With r2SCAN, we obtain for In3Al (R-3m) a nearest neighbours (In–Al) of 3.06 Å and a nearest neighbours (In–In) of 3.24 Å. Calculations on Cu1 F4 Sr1 (I4₁/a, tetragonal) with r2SCAN yield a nearest neighbours (Cu–F) of 1.89 Å and a nearest neighbours (Sr–F) of 2.46 Å. With r2SCAN, we obtain for As6 Hf4 Ru7 (Im3̄m, cubic) a nearest neighbours (Ru–As) of 2.53 Å and a nearest neighbours (Hf–Ru) of 2.86 Å. With r2SCAN, we obtain for O4 Ru1 Sb1 (P2/c, monoclinic) a nearest neighbours (Sb–O) of 1.97 Å and a nearest neighbours (Ru–O) of 2.00 Å. Calculations on F1 In2 N1 Sr6 (Fm3̄m, cubic) with r²SCAN+rVV10 yield a nearest neighbours (Sr–N) of 2.54 Å, a nearest neighbours (Sr–F) of 2.72 Å and a nearest neighbours (Sr–In) of 3.72 Å. Calculations on Mg2 Sc3 Y1 (P4/mmm, tetragonal) with r2SCAN yield a nearest neighbours (Sc–Mg) of 3.11 Å and a nearest neighbours (Y–Sc) of 3.43 Å. Calculations on La6 Pt1 Sb2 (P6̄2m, hexagonal) with r²SCAN+rVV10 yield a nearest neighbours (La–Pt) of 3.01 Å and a nearest neighbours (La–Sb) of 3.38 Å. With r²SCAN+rVV10, we obtain for C₄H₈Cl₂NpO₃ (C2/c, monoclinic) a nearest neighbours (H–C) of 1.09 Å, a nearest neighbours (C–O) of 1.47 Å, a nearest neighbours (Np–O) of 1.75 Å and a nearest neighbours (Np–Cl) of 2.74 Å. With r2SCAN, we obtain for K2 S4 Zn3 (Ibam, orthorhombic) a nearest neighbours (Zn–S) of 2.31 Å and a nearest neighbours (K–S) of 3.31 Å. With r²SCAN+rVV10, we obtain for Rb3 Sm2 Tb1 Te6 (C2/m, monoclinic) a nearest neighbours (Tb–Te) of 3.11 Å, a nearest neighbours (Sm–Te) of 3.15 Å and a nearest neighbours (Rb–Te) of 3.61 Å. Calculations on Ca2 Lu1 O6 W1 (C2/m, monoclinic) with r²SCAN+U yield a nearest neighbours (W–O) of 1.93 Å, a nearest neighbours (Lu–O) of 2.16 Å and a nearest neighbours (Ca–O) of 2.37 Å. Calculations on Ge2 Mg1 Pt7 (I4/mmm, tetragonal) with r2SCAN yield a nearest neighbours (Pt–Ge) of 2.49 Å, a nearest neighbours (Mg–Pt) of 2.81 Å and a nearest neighbours (Pt–Pt) of 2.81 Å. With r2SCAN, we obtain for Ag1 Li1 Na2 Se2 (Ibam, orthorhombic) a nearest neighbours (Li–Se) of 2.62 Å, a nearest neighbours (Ag–Se) of 2.76 Å and a nearest neighbours (Na–Se) of 2.94 Å. With r2SCAN, we obtain for La2 Pd3 Sn2 (C2/m, monoclinic) a nearest neighbours (Pd–Sn) of 2.73 Å, a nearest neighbours (Pd–Pd) of 2.85 Å and a nearest neighbours (La–Pd) of 3.10 Å. With r2SCAN, we obtain for Fe1 Sb2 Zr6 (P6̄2m, hexagonal) a nearest neighbours (Zr–Fe) of 2.62 Å and a nearest neighbours (Zr–Sb) of 3.00 Å. Calculations on D023 titanium trialuminide with r2SCAN yield a nearest neighbours (Al–Al) of 2.74 Å and a nearest neighbours (Ti–Al) of 2.74 Å. With r2SCAN, we obtain for Ga2 Mo1 Ru3 (P4/mmm, tetragonal) a nearest neighbours (Ru–Ga) of 2.58 Å and a nearest neighbours (Mo–Ru) of 2.65 Å. Calculations on Ag1 C2 O6 Rb2 (C2/m, monoclinic) with r2SCAN yield a nearest neighbours (C–O) of 1.25 Å, a nearest neighbours (Ag–O) of 2.15 Å and a nearest neighbours (Rb–O) of 2.83 Å. With r2SCAN, we obtain for Pt4 Sb1 Si3 Sr2 (P4̄m2, tetragonal) a nearest neighbours (Pt–Si) of 2.43 Å, a nearest neighbours (Pt–Sb) of 2.62 Å and a nearest neighbours (Sr–Pt) of 3.31 Å. Calculations on Al1 Ca1 Pt2 Zn1 (I4̄m2, tetragonal) with r2SCAN yield a nearest neighbours (Pt–Al) of 2.53 Å, a nearest neighbours (Pt–Zn) of 2.53 Å and a nearest neighbours (Ca–Pt) of 3.14 Å. Calculations on Cl4 F2 K2 Os1 (I4/mmm, tetragonal) with r²SCAN+rVV10 yield a nearest neighbours (Os–F) of 1.90 Å, a nearest neighbours (Os–Cl) of 2.35 Å and a nearest neighbours (K–Cl) of 3.23 Å. Calculations on Al1 F6 Pd1 Rb1 (Pnma, orthorhombic) with r2SCAN yield a nearest neighbours (Al–F) of 1.80 Å, a nearest neighbours (Pd–F) of 2.12 Å and a nearest neighbours (Rb–F) of 2.79 Å. Calculations on Ca2 Cu1 La2 O12 Ti3 (P4/mmm, tetragonal) with r2SCAN yield a nearest neighbours (Ti–O) of 1.76 Å, a nearest neighbours (Cu–O) of 1.91 Å, a nearest neighbours (Ca–O) of 2.45 Å and a nearest neighbours (La–O) of 2.54 Å. With r2SCAN, we obtain for Ca4 In1 Pt1 (C2/c, monoclinic) a nearest neighbours (Ca–Pt) of 2.96 Å and a nearest neighbours (Ca–In) of 3.30 Å.